α-quartz O2Si, (N_{O}–H_{i}) defect complex, charge 0, C1 symmetry, local vibrational mode: the highest of 3, mainly a stretch of N-H / HSE06 at r2SCAN's lattice / wave number within the harmonic approximation: 3540 cm-1
Si(111)–CH3 at 100% coverage of the Si atop sites, band of the antisymmetric C-H stretch of CH3 bonded to Si (18 modes per cell), computational cell 1.2 nm² in area / rev-vdW-DF2 / intensity-weighted harmonic frequency ΣI_iω_i/ΣI_i: 3021 cm-1